DFT results

Task: estimate the r²SCAN result for CaMnAsH (P4/nmm).
Answer: volume 16.9 Å³ per atom